DFT results

monoclinic ordered PbTe0.5S0.25Se0.25 (space group Cm, no. 8) | DFT (PBEsol) | electron band mass: 0.40 m_0
tetragonal AgH4WNTe4 (space group I-4, no. 82) | DFT-LDA | electron band mass: 2.39 m_0
MgLa2GeO6 (space group R-3), -1% biaxial strain in the (0001) plane | WC | electron band mass: 1.71 m_0
monoclinic CdCu2SiS2Se2 (space group C2, no. 5) | mBJ | electron band mass: 0.23 m_0
orthorhombic In2B2N3P (space group Imm2, no. 44) | r2SCAN meta-GGA | electron band mass: 0.19 m_0
tetragonal SnZrLaKO6 (space group I-4, no. 82) | r2SCAN meta-GGA | electron band mass: 0.86 m_0
tetragonal SbGaO3 (space group P4mm, no. 99) | HSE06+D3 | electron band mass: 0.36 m_0
orthorhombic C2Cl4N3P (space group Cmcm, no. 63), +1% biaxial strain in the (001) plane | rev-vdW-DF2 (remark: doubtful) | electron band mass: 5.00 m_0
triclinic C6H2B2Cl2O4 (space group P-1, no. 2) | HSE06+D3(BJ) (remark: doubtful) | electron band mass: 2.43 m_0
tetragonal NbTlNa2O4 (space group I-42m, no. 121), +1% biaxial strain in the (110) plane | r2SCAN meta-GGA | electron band mass: 0.65 m_0
ecandrewsite (TiZnO3), +1% biaxial strain in the (0001) plane | HSE06 hybrid DFT | electron band mass: 2.80 m_0
hexagonal CdCaOS (space group P6_3mc, no. 186), +0.5% uniaxial strain along [0001] | DFT-LDA | electron band mass: 0.25 m_0
tetragonal ZnNa2SiSe4 (space group I-4, no. 82), at 6 GPa | HSE06 hybrid DFT | electron band mass: 0.22 m_0
4H-GeC, -4.5% uniaxial strain along [0001], other dimensions held | DFT (PBEsol) | electron band mass: 0.34 m_0
rhombohedral ordered K0.5Na0.5BaBr3 (space group R3, no. 146) | BLYP | electron band mass: 0.38 m_0
melilite-type ZnCa2Ge2O7 | DFT (PBEsol) | electron band mass: 0.39 m_0
C7H5Bi (space group Pc) | optB88-vdW | electron band mass: 0.73 m_0
trigonal Sn2HfSSe5 (space group P3m1, no. 156), -0.75% uniaxial strain along [1-100] | HSE06+D3 (remark: doubtful) | electron band mass: 0.40 m_0
trigonal HfCe2O6 (space group P-3m1, no. 164), -3% uniaxial strain along [0001] | DFT-LDA (remark: doubtful) | electron band mass: 3.69 m_0
monoclinic K2TeBr4I2 (space group C2/m, no. 12) | DFT (PBEsol) | electron band mass: 0.51 m_0
rhombohedral CsICl6 (space group R-3, no. 148), -3% biaxial strain in the (0001) plane | r2SCAN meta-GGA (remark: doubtful) | electron band mass: 1.31 m_0
cubic Na3AsS4 (space group I-43m, no. 217) | MN12-SX | electron band mass: 0.59 m_0
Cs2LiRhF6 (space group P-3m1) | HSE06 hybrid DFT (remark: doubtful) | electron band mass: 5.83 m_0
orthorhombic PdNa2S2 (space group Cmc2_1, no. 36) | DFT (PBEsol) | electron band mass: 0.65 m_0